Σ3 (112)[1-10] symmetric tilt grain boundary of CsCl-structured RuAl with substitutional Zn on Al sites, number of solute atoms per unit GB area = 1.15 nm⁻²
functional: DFT (r2SCAN)
remark: not checked against measurements
segregation energy from the same sort of site in bulk RuAl (negative if bound) (most stable site): -0.29 eV